{"formula": "a-InGaZnO4 (cooling rate 3 K/ps)", "case": "Zn atom (bonded to 5 O; 1.96 Å from the defect) at an O vacancy (charge +2; the missing O was bonded to 2 In, 1 Ga and 1 Zn; nearest metals Zn at 2.0 Å, In at 2.4 Å, Ga at 2.6 Å, In at 2.8 Å and Zn at 3.2 Å)", "xc": "DFT (r2SCAN)", "remark": "such values missed their lab check; a learned potential made the glass", "nuclear quadrupole coupling constant C_Q of ⁶⁷Zn [MHz]": 24.7, "quadrupole asymmetry parameter η": 0.71}